Task: estimate the r2SCAN meta-GGA result for O2Si [I4_1/amd].
Answer: E − E(C2/m) 15.79 meV/atom

Task: estimate the optB88-vdW result for SrHOCl [P3m1].
Answer: E − E(C2/m) 17.75 meV/atom